When a Ga atom (neighbours O at 1.89, 1.90, 1.98 and 2.08 Å; H at 1.69 Å; nearest metal Ga at 3.09 Å; 1.69 Å from the defect) at an O vacancy holding two H (charge +2; as one H on metal and a hydroxyl; the missing O was bonded to 1 In and 2 Ga; nearest metals Ga at 1.9 Å, Ga at 2.1 Å, In at 2.3 Å, Zn at 2.9 Å and Zn at 3.1 Å) in InGaZnO4 with an amorphous structure is calculated with r2SCAN (remark: such values missed their lab check; a learned potential made the glass; includes a lasting rearrangement of the glass), the quadrupole coupling C_Q of ⁷¹Ga is 23.1 MHz and the field-gradient asymmetry η is 0.55.